First-principles data

We ran LAK on Sc3B4N7 [Cm] (pressurized to 2 GPa) and found that its theoretical direct gap Eg,dir is 1.143 eV.
When TiZrCa2O6 [P4/mmm] is calculated with DFT-HSE06, the theoretical direct gap Eg,dir is 3.563 eV.
We ran GW (G₀W₀@PBE) on zinc-blende GaP [F-43m] (+2.4% (001) biaxial strain) and found that its theoretical direct gap Eg,dir is 2.024 eV. Measurements on unstrained GaP (zincblende, F-43m) find a smallest direct gap of 2.78 eV (300 K, at zone centre).
We ran rev-vdW-DF2 on Ge2BiAlS5 [P3m1] and found that its theoretical direct gap Eg,dir is 0.748 eV.
We ran r²SCAN+rVV10 on Al2InSc2N5 [Immm] (pressurized to 6 GPa) and found that its theoretical direct gap Eg,dir is 2.026 eV.
When double perovskite NbScBa2O6 [Fm-3m] is calculated with HSEsol, the theoretical direct gap Eg,dir is 4.210 eV.
We ran DFT-PBE on Zr2LaNaO6 [Amm2] and found that its theoretical direct gap Eg,dir is 3.783 eV.
When GaB2N2P [Amm2] is calculated with PBE0, the theoretical direct gap Eg,dir is 2.342 eV.